Simulation summary

RhCp(CO)2 adsorbed on Rh(211) precovered with 11.2 H per nm², 1.78 nm² cell by rev-vdW-DF2 (remark: an adsorbate's ring lies on the surface, and has nearly left its metal) -> shortest bond from adsorbate Rh to surface Rh 2.66 Å, shortest adsorbate-to-substrate C–Rh bond distance 2.00 Å, longest intra-adsorbate Rh-C bond length 2.43 Å, Rh–H bond distance in the adsorbate 1.92 Å, C–H bond distance in the adsorbate 1.15 Å, longest intra-adsorbate C-C bond length 1.49 Å